DFT results

formula; symmetry; system; method; remark; result
Cs4Rb2SbP; P-6m2; -; r²SCAN; -; "elastic constant C13 5.09 GPa; elastic constant C33 24.41 GPa; elastic constant C44 3.70 GPa; Poisson's ratio (Hill average) 0.315; longitudinal speed of sound in a polycrystal 2.214 km/s; transverse speed of sound in a polycrystal 1.150 km/s"
Ca₂NiO₃Br; P4/nmm, #129; -; r²SCAN+D3(BJ); -; "elastic constant C13 28.50 GPa; elastic constant C33 50.86 GPa; elastic constant C44 26.75 GPa; largest spin moment on one atom 0.865 μB; Poisson's ratio (Hill average) 0.229"
VAl₂; I4/mmm, #139; -; HSE; not the ground state; "elastic constant C13 85.11 GPa; elastic constant C33 165.5 GPa; elastic constant C44 102.7 GPa; largest spin moment on one atom 1.011 μB; Poisson's ratio (Hill average) 0.301"
NaIn4I5; R-3m; -; r²SCAN; -; "elastic constant C13 14.07 GPa; elastic constant C33 21.69 GPa; elastic constant C44 11.83 GPa; Poisson's ratio (Hill average) 0.326; longitudinal speed of sound in a polycrystal 2.301 km/s; transverse speed of sound in a polycrystal 1.169 km/s"
La₂Ni₃MnSi₄; P4̄m2, #115; -; GGA-PBEsol; -; "elastic constant C13 87.77 GPa; elastic constant C33 176.2 GPa; elastic constant C44 91.64 GPa; largest spin moment on one atom 2.319 μB; Poisson's ratio (Hill average) 0.262; longitudinal speed of sound in a polycrystal 5.606 km/s"
USiS; P4/nmm, #129; -; GGA-PBEsol; -; "elastic constant C13 37.15 GPa; elastic constant C33 180.5 GPa; elastic constant C44 75.66 GPa; largest spin moment on one atom 1.367 μB; Poisson's ratio (Hill average) 0.210; longitudinal speed of sound in a polycrystal 4.964 km/s"
ordered Ba₁.₅Sr₀.₅GeO₃; P3̄m1, #164; -; GGA-PBEsol; -; "elastic constant C13 41.59 GPa; elastic constant C33 124.9 GPa; elastic constant C44 21.81 GPa; Poisson's ratio (Hill average) 0.409; longitudinal speed of sound in a polycrystal 3.904 km/s; transverse speed of sound in a polycrystal 1.533 km/s"
ordered In₂CS₀.₅Se₀.₅; I4̄, #82; -; r²SCAN; -; "elastic constant C13 68.13 GPa; elastic constant C33 111.1 GPa; elastic constant C44 54.55 GPa; Poisson's ratio (Hill average) 0.301; longitudinal speed of sound in a polycrystal 4.844 km/s; transverse speed of sound in a polycrystal 2.583 km/s"
Ta₂CrCo; P4/mmm, #123; -; GGA-PBEsol; -; "elastic constant C13 161.1 GPa; elastic constant C33 397.5 GPa; elastic constant C44 60.44 GPa; Poisson's ratio (Hill average) 0.362; longitudinal speed of sound in a polycrystal 4.943 km/s; transverse speed of sound in a polycrystal 2.298 km/s"
NaTaO₂; P6₃/mmc, #194; -; vdW-DF-C09; -; "elastic constant C13 60.91 GPa; elastic constant C33 264.9 GPa; elastic constant C44 90.21 GPa; Poisson's ratio (Hill average) 0.214; longitudinal speed of sound in a polycrystal 5.976 km/s; transverse speed of sound in a polycrystal 3.607 km/s"
kesterite copper zinc silicon sulfide; I4̄, #82; constrained to the Cu₂ZnGeS₄ lattice; HSE12s; -; "elastic constant C13 51.77 GPa; elastic constant C33 99.91 GPa; elastic constant C44 47.92 GPa; Poisson's ratio (Hill average) 0.272; longitudinal speed of sound in a polycrystal 5.431 km/s; transverse speed of sound in a polycrystal 3.039 km/s"
Sr₂Ag₂MgO₂Se₂; I4/mmm, #139; -; r²SCAN; -; "elastic constant C13 41.50 GPa; elastic constant C33 93.88 GPa; elastic constant C44 37.92 GPa; Poisson's ratio (Hill average) 0.254; longitudinal speed of sound in a polycrystal 4.630 km/s; transverse speed of sound in a polycrystal 2.660 km/s"
BaSrCa₂P₂O; I4mm, #107; -; r²SCAN; -; "elastic constant C13 26.56 GPa; elastic constant C33 95.92 GPa; elastic constant C44 31.21 GPa; Poisson's ratio (Hill average) 0.218; longitudinal speed of sound in a polycrystal 5.437 km/s; transverse speed of sound in a polycrystal 3.265 km/s"
ordered In₀.₂₅Ga₀.₅Al₀.₂₅Sb; I4̄, #82; -; r²SCAN; -; "elastic constant C13 37.16 GPa; elastic constant C33 79.20 GPa; elastic constant C44 38.61 GPa; Poisson's ratio (Hill average) 0.252; Vickers hardness (empirical estimate) 4.616 GPa; longitudinal speed of sound in a polycrystal 4.202 km/s"
SrLa₂TiO₆; R3̄, #148; constrained to the SrLa₂SnO₆ lattice; GGA-PBEsol; -; "elastic constant C13 15.23 GPa; elastic constant C33 141.0 GPa; elastic constant C44 35.84 GPa; Poisson's ratio (Hill average) 0.231; longitudinal speed of sound in a polycrystal 4.997 km/s; transverse speed of sound in a polycrystal 2.954 km/s"
Sr₂SH₂; P3̄m1, #164; -; GGA-PBEsol; -; "elastic constant C13 29.25 GPa; elastic constant C33 82.02 GPa; elastic constant C44 31.93 GPa; median energy of the optical transitions 6.357 eV; Poisson's ratio (Hill average) 0.238; longitudinal speed of sound in a polycrystal 4.941 km/s"